Simulation summary

Co$_2$SnSi$_2$ (P$\bar{3}$m1, #164) was studied in rSCAN (remark: doubtful: it includes the strain energy of another functional's geometry), where its heat of formation equals -0.04 eV atom⁻¹. Within PET-OMAD-S (machine-learned potential), NaGeN (P6$_3$mc, #186) is found to have a heat of formation of -0.23 eV atom⁻¹. Rb$_2$ZrCl$_2$I$_4$ (C2/m, #12) was studied in MS1, where its heat of formation equals -1.61 eV atom⁻¹. Within BEEF-vdW, Ta$_3$TiV$_2$Cu$_2$ (Pmm2, #25) is found to have a heat of formation of 0.13 eV atom⁻¹. Within GAM, Sn$_5$SSe$_4$ (C2/m, #12) is found to have a heat of formation of -0.30 eV atom⁻¹. Within DFT-r2SCAN, TiAl2Si (I4/mmm) is found to have a heat of formation of -0.42 eV atom⁻¹. V$_3$TaRu$_2$ (P4/mmm, #123) was studied in r²SCAN+SOC, where its heat of formation equals -0.26 eV atom⁻¹. Nb$_2$BSb (P6$_3$/mmc, #194) was studied in r²SCAN+SOC, where its heat of formation equals -0.53 eV atom⁻¹. Within PET-OMAD-S (machine-learned potential), Al2B3P5 (Imm2) is found to have a heat of formation of -0.32 eV atom⁻¹. ScCoSi (P4/nmm, #129) was studied in DFT-PBEsol, where its heat of formation equals -0.86 eV atom⁻¹. La2PtGa (P4/mmm) was studied in DFT-PBEsol, where its heat of formation equals -0.76 eV atom⁻¹. WNiCuAl (F$\bar{4}$3m, #216) was studied in DFT-HSE06 (remark: doubtful: it includes the strain energy of another functional's geometry), where its heat of formation equals 0.16 eV atom⁻¹. La$_4$SbAs$_3$ (Pm$\bar{3}$m, #221) was studied in rev-vdW-DF2 (remark: doubtful: it includes the strain energy of another functional's geometry), where its heat of formation equals -1.47 eV atom⁻¹. Within DFT-HSE06, RhPtZnGa (Pmmm, #47) is found to have a heat of formation of -0.80 eV atom⁻¹. Cd$_2$Pb$_2$P$_3$Sb (C2, #5) was studied in DFT (LDA), where its heat of formation equals 0.10 eV atom⁻¹. InGaAl2Sb3As (Cm) was studied in DFT-PBEsol, where its heat of formation equals -0.15 eV atom⁻¹.